{"formula": "monoclinic ZrO2", "sg": "P21/c", "case": "Hf on Zr's site next to La on Zr's site, charge -1", "xc": "r2SCAN", "remark": "such values missed their lab check, which had only other elements", "initial-state Zr 3d binding-energy shift from the perfect crystal (one atom 3.1 Å from the defect's centre) [eV]": -0.26, "initial-state Zr 3d binding-energy shift from the perfect crystal (one atom 5.1 Å from the defect's centre) [eV]": -0.29}
{"formula": "HZO", "sg": "Pc", "case": "La–C complex (LaZr–CO), +1 charge state, polar o-phase, Hf and Zr ordered on alternate (001) planes, O site with O–Hf = 2.13–2.25 Å (×2) and O–Zr = 2.13–2.26 Å (×2)", "xc": "r2SCAN", "remark": "such values missed their lab check, which had only other elements", "initial-state Zr 3d binding-energy shift from the perfect crystal (one atom 2.7 Å from the defect's centre) [eV]": 0.19}